Calculated properties

LiZn2GaS4 in No. 121, (102) slab / r2SCAN+rVV10 / γ_surf 0.71 J/m²
Ti2BeSi2 in No. 127, (201) slab / r2SCAN / adsorption energy of intact H2O (r²SCAN) -0.96 eV
Heusler Pd2HfIn / r2SCAN+rVV10 / shear modulus 41 GPa / elastic modulus 114 GPa
InAsO3 in No. 160 / HSE06+D3 / ΔH_f -1.40 eV/atom
magnesium carbodiimide in No. 166 / a search for surface states (r2SCAN) / calculated surface E_g with a semi-local functional 4.29 eV
MnAl31 in No. 221 / r2SCAN / ΔH_f -0.02 eV/atom
lead disulfide in No. 140, Cd interstitial (Cd_i) / the study of a defect (r2SCAN, against HSE06's band edges) / defect formation energy (DFE) with E_F at the center of the band gap, under defect-favoring growth conditions 3.15 eV / ΔE_f of the interstitial (E_F at mid-gap, μ of the pure element) 1.53 eV
NaBaIrH6 in No. 216 / r2SCAN / ΔH_f -0.62 eV/atom
SmSnF7 in No. 14 / r2SCAN / volume per atom 15.2 A^3/atom
Ba8LaZr7O24 in Pm-3m / r2SCAN0 / largest local moment 0.16 Bohr magnetons / magnetization 0.02 T
rock-salt burnt lime in No. 225 / G0W0 with the Bethe-Salpeter equation (from r2SCAN) / lowest zero-momentum exciton energy E_X (G0W0/BSE) 6.37 eV / calculated exciton binding energy E_b accounted for in the optical band gap 0.53 eV
BiGa2S4 in No. 126 / r2SCAN+rVV10, without spin-orbit coupling, at 300 K / electron effective mass for density of states calculations 8.24 m₀ / hole density-of-states effective mass 4.04 m₀
CaF2 in Fm-3m / r2SCAN+rVV10 / D_calc 3.27 g/cc / energy above the convex hull of competing phases -1353 meV atom⁻¹ / cohesive energy (E_coh) 5.61 eV/atom; vs measured: density = 3.18 g/cm³ (natural), cohesive energy = 370.6 kcal/mol, or 5.357 eV per atom (experimental atomization energy per formula unit)
CaFe2O4-type BaGd2O4 / r2SCAN / D_calc 7.57 g/cc / energy above the convex hull of competing phases -32 meV atom⁻¹ / cohesive energy (E_coh) 6.54 eV/atom
TaBeZn in No. 74, (121) slab / r2SCAN / work function φ 4.37 eV
ZrNbN in No. 129, (210) slab / r2SCAN / work function φ 3.32 eV
Zn4SeS3 in No. 160 / r2SCAN+rVV10 / hydrogenic donor binding energy 35.1 meV / effective donor Bohr radius a_D 23.6 Å / static relative permittivity ε_r screening a point charge 8.7
Fe6NiGaN2 in No. 225, (100) slab / r2SCAN / DFT-r2SCAN adsorption energy of atomic oxygen -0.74 eV / DFT-r2SCAN adsorption energy of atomic nitrogen -0.54 eV / r²SCAN adsorption energy difference ΔE_N* − ΔE_O* 0.202 eV
pentatungsten trisilicide in No. 140, (001) slab / r2SCAN / γ_surf 2.43 J/m²
CuMg2GaS4 in No. 121 / r2SCAN, without spin-orbit coupling, over all directions / m_e* 0.26 m₀
Be2TeSe in No. 122 / r2SCAN / D_calc 4.71 g/cc / energy above the convex hull of competing phases 28 meV atom⁻¹ / cohesive energy (E_coh) 3.77 eV/atom
Nb6OsPt in No. 200 / r2SCAN / D_calc 11.39 g/cc / energy above the convex hull of competing phases -9 meV atom⁻¹ / cohesive energy (E_coh) 6.92 eV/atom / density of states at the Fermi level 0.57 per eV per atom
Ca11Pb(O2)6F12 in No. 1 / r2SCAN / ΔH_f -3.05 eV/atom
CaGa4O7 in No. 15, (111) slab / r2SCAN+rVV10 (remark: about 0.3 eV more on a face of like energy; a learned potential puts a cut that couldn't be used 0.21 J/m² lower) / electron affinity (semilocal DFT) 3.49 eV / semilocal ionisation potential IP = E_vac − E_V 6.80 eV